Simulation summary

Compound	Symmetry	Theory	VRH shear modulus G [GPa]	Aggregate Young's modulus Y (VRH) [GPa]	Polycrystalline Poisson's ratio ν (Hill average)	Longitudinal sound speed in the polycrystalline material [km s⁻¹]	Polycrystalline shear wave velocity [km s⁻¹]	Debye temperature from elastic constants [K]
orthorhombic HfFeB4	Cmmm	MACE-MPA-0 (machine-learned potential)	193.0	477.3	0.237	7.876	4.626	747.5